Calculated properties

| Crystal | Symmetry | Case | Functional | Remark | Result |
|---|---|---|---|---|---|
| YBa2F8 | No. 12 | - | DFT-r2SCAN | - | average Bader charge of Ba 1.74 e; average Bader charge of Y 2.43 e; average Bader charge of F -0.74 e |
| VRhCa2O6 | No. 14 | - | DFT-r2SCAN | - | C11 291 GPa; C12 170 GPa; C13 119 GPa; C22 297 GPa; C23 122 GPa; C33 355 GPa |
| V4OF11 | No. 5 | - | r2SCAN+U | - | saturation magnetisation μ_0M_s 0.058 T |
| RbGeTe3 | No. 2 | - | r2SCAN+rVV10 | - | formation energy -0.5 eV atom⁻¹ |
| AlGa5Zn6 | No. 12 | - | DFT-r2SCAN | - | N(EF) 0.26 per eV per atom |
| CaY2SnO6 | R-3 | 119Sn Mössbauer spectrum | DFT-r2SCAN | - | isomer shift at Sn nuclei (CaSnO3 or SnO2 standard) 0.11 mm/s; quadrupole splitting (QS) at the Sn site 0.41 mm/s; electric field gradient Vzz at Sn -4.95 ×10²¹ V/m²; ηQ(Sn) 0.00 |
| Am5CmN6 | C2/m | - | DFT-r2SCAN | - | size of the spin moment per americium atom with spin-orbit interaction included 5.37 Bohr magnetons; Cm-site μ_spin magnitude (incl. SO coupling) 6.32 Bohr magnetons; size of the spin moment per nitrogen atom with spin-orbit interaction included 0.30 Bohr magnetons; spin contribution to the total magnetic moment with SOC 36.00 μB per formula unit |
| Bi2Sc4SbSe | No. 10 | - | r2SCAN+rVV10 | metallic, and in good metals electrons carry most of the heat | B/G 1.66; longitudinal sound velocity vL 4.39 km/s; shear-wave speed cs 2.54 km/s; average speed of sound 2.82 km/s; Debye characteristic temperature 288 K; theoretical minimum κL 0.62 W/mK |